Calculated properties

Q: What does optB88-vdW//rev-vdW-DF2 give for splitting of chemisorbed PF3 into adsorbed PF2 and a fluorine adatom on Al-terminated Ni2Al3(10-11) (remark: not checked against measurements; an adsorbate has partly split)?
A: The reaction energy for separately adsorbed reactants and products is -0.78 eV.

Task: estimate the r²SCAN+rVV10 result for the etch step ClF3(g) → ClF2 (on 1 Si) + F (on 1 Si) (ClF3 breaking its Cl-F bond) on non-passivated silicon(111)-(2×2) bearing adatoms and rest atoms (1.54 nm² surface cell) (remark: not checked against measurements).
Answer: energy of reaction, separated reactants to product -6.79 eV